{"formula": "monoclinic W3ReS2Se6", "sg": "Pm", "xc": "optB88-vdW", "remark": "doubtful: the cell's symmetry or starting geometry may have kept it from a lower structure", "density of states within about 0.4 eV of the Fermi energy [states/eV per atom]": 0.205}
{"formula": "CaY3Ag4", "sg": "P4/mmm", "case": "neutral Y interstitial, 32-atom cell", "xc": "HISS", "density of states within about 0.4 eV of the Fermi energy [states/eV per atom]": 0.543}
{"formula": "rhombohedral Sc3Ti5N8", "sg": "R-3m", "case": "substitutional O impurity at the N site (O_N) (next to 3 Sc and 3 Ti), 6.25% O-doped", "xc": "LDA", "density of states within about 0.4 eV of the Fermi energy [states/eV per atom]": 0.374}
{"formula": "hexagonal Co3Si", "sg": "P63/mmc", "xc": "LDA", "density of states within about 0.4 eV of the Fermi energy [states/eV per atom]": 1.390}
{"formula": "Pd2AuZn", "sg": "P4/mmm", "case": "Cu substituting for Au, 1 in 8", "xc": "HISS", "density of states within about 0.4 eV of the Fermi energy [states/eV per atom]": 0.183}
{"formula": "tetragonal Nb5Cu4Si4", "sg": "I4/m", "case": "substitutional Pb impurity at the Si site (Pb_Si), 1 in every 12 substituted", "xc": "vdW-DF-C09", "density of states within about 0.4 eV of the Fermi energy [states/eV per atom]": 0.354}
{"formula": "SrPd4Si2", "sg": "P42/mnm", "case": "neutral B interstitial, 28-atom cell", "xc": "GGA-PBEsol", "density of states within about 0.4 eV of the Fermi energy [states/eV per atom]": 0.447}
{"formula": "Nb2AuC", "sg": "R-3m", "xc": "r²SCAN+D3(BJ)-ATM", "density of states within about 0.4 eV of the Fermi energy [states/eV per atom]": 0.488}
{"formula": "SrPt3Al2", "sg": "P6/mmm", "xc": "HSE06", "density of states within about 0.4 eV of the Fermi energy [states/eV per atom]": 0.225}
{"formula": "TiAl3-type Pd3In", "sg": "I4/mmm", "case": "As substituting for In, 1 in 8", "xc": "HSE06", "density of states within about 0.4 eV of the Fermi energy [states/eV per atom]": 0.272}
{"formula": "LaY4Al5", "sg": "P4/mmm", "case": "neutral Y vacancy (site 1 of 2), 40-atom cell", "xc": "r²SCAN", "density of states within about 0.4 eV of the Fermi energy [states/eV per atom]": 0.524}
{"formula": "cubic YZrMo4", "sg": "F-43m", "case": "neutral vacancy on the Y sublattice (V_Y), supercell of 24 atoms", "xc": "LDA", "density of states within about 0.4 eV of the Fermi energy [states/eV per atom]": 1.062}
{"formula": "tetragonal Hf4PdCu", "sg": "P4/mmm", "case": "neutral interstitial H (H_i), supercell of 54 atoms", "xc": "AM05", "density of states within about 0.4 eV of the Fermi energy [states/eV per atom]": 0.647}
{"formula": "tetragonal V2NiAu", "sg": "P4/mmm", "xc": "vdW-DF2", "density of states within about 0.4 eV of the Fermi energy [states/eV per atom]": 1.062}
{"formula": "tetragonal Ta4NbIr5", "sg": "P4/mmm", "case": "substitutional Sc impurity at the Ta site (Sc_Ta) (site 2 of 2), 1 in every 16 substituted", "xc": "r²SCAN", "density of states within about 0.4 eV of the Fermi energy [states/eV per atom]": 0.733}
{"formula": "orthorhombic MoP2", "sg": "Cmc21", "case": "substitutional Pt impurity at the Mo site (Pt_Mo), 1 in every 12 substituted", "xc": "OFR2", "density of states within about 0.4 eV of the Fermi energy [states/eV per atom]": 0.239}